Crystal & Symmetry & System & lab value & Functional & Result \\
\hline
scandium tin telluride ScSnTe₃ & P3̄1m & - & - & HSE06+D3(BJ) & lowest optical phonon at the zone centre (negative if imaginary) 42.44 cm⁻¹ \\
3R-S₂W & - & +4.5% shear strain between [11-20] and [0001] & - & vdW-DF-cx & lowest optical phonon at the zone centre (negative if imaginary) 293.1 cm⁻¹ \\
Al₄SSeTe₂ & R3m & - & - & rVV10 & lowest optical phonon at the zone centre (negative if imaginary) 21.91 cm⁻¹ \\
barium palladium germanide BaPdGe₃ & I4mm & - & - & SevenNet-l3i5 (machine-learned potential) & lowest optical phonon at the zone centre (negative if imaginary) 64.40 cm⁻¹ \\
ordered Ge₀.₁₂₅Si₀.₈₇₅ & P4̄m2 & - & - & r2SCAN & lowest optical phonon at the zone centre (negative if imaginary) 104.5 cm⁻¹; mean lattice thermal conductivity at 300 K 70.16 W/(m K); lattice thermal conductivity across the c axis at 300 K 78.79 W/(m K); lattice thermal conductivity along the c axis at 300 K 52.90 W/(m K); mean lattice thermal conductivity at 300 K with a single isotope of each element 77.66 W/(m K) \\
strontium silicide Sr₃Si₅ & P6̄2m & - & - & PET-OMAD-S (machine-learned potential) & lowest optical phonon at the zone centre (negative if imaginary) 106.9 cm⁻¹ \\
BiGaTe3 & Cmc21 & - & - & r2SCAN+D3(BJ) & lowest optical phonon at the zone centre (negative if imaginary) 15.53 cm⁻¹ \\
RbBa2TaO5 & Immm & +0.8% biaxial strain in the (010) plane & - & r2SCAN+D3(BJ) & lowest optical phonon at the zone centre (negative if imaginary) 55.74 cm⁻¹; mean electronic relative permittivity 3.864; long-wavelength refractive index (mean over directions) 1.966 \\
W₂IrNi intermetallic & Pmm2 & - & - & SevenNet-l3i5 (machine-learned potential) & lowest optical phonon at the zone centre (negative if imaginary) 55.35 cm⁻¹ \\
wurtzite BP & - & -3.6% uniaxial strain along [0001] & unstrained BP (zincblende, F-43m): electronic permittivity = 8.6, refractive index = 3.1 (visible range) & r2SCAN & lowest optical phonon at the zone centre (negative if imaginary) 211.9 cm⁻¹; mean electronic relative permittivity 8.664; long-wavelength refractive index (mean over directions) 2.943; birefringence (extraordinary less ordinary index) 0.025 \\
Ca₂Pd₃In intermetallic & R3̄m & - & - & HSE06 & lowest optical phonon at the zone centre (negative if imaginary) 69.63 cm⁻¹ \\
lanthanum zinc arsenide LaZnAs & P6₃/mmc & - & - & optPBE-vdW & lowest optical phonon at the zone centre (negative if imaginary) -41.80 cm⁻¹ \\
Cs3RbAu2Bi2 & Pm & - & - & PBEsol & lowest optical phonon at the zone centre (negative if imaginary) 20.87 cm⁻¹ \\
silver zinc gallium selenide AgZnGaSe₃ & Cm & - & - & MACE-MPA-0 (machine-learned potential) & lowest optical phonon at the zone centre (negative if imaginary) 38.82 cm⁻¹ \\
chalcopyrite BeN₂Si & - & -1% biaxial strain in the (110) plane & - & r2SCAN & lowest optical phonon at the zone centre (negative if imaginary) 458.9 cm⁻¹; mean lattice thermal conductivity at 300 K 187.8 W/(m K); lattice thermal conductivity across the c axis at 300 K 176.9 W/(m K); lattice thermal conductivity along the c axis at 300 K 209.6 W/(m K); mean lattice thermal conductivity at 300 K with a single isotope of each element 197.2 W/(m K) \\
As₄Cd₃HgSb₄ & R3m & +4.5% biaxial strain in the (0001) plane & - & r2SCAN & lowest optical phonon at the zone centre (negative if imaginary) 33.28 cm⁻¹ \\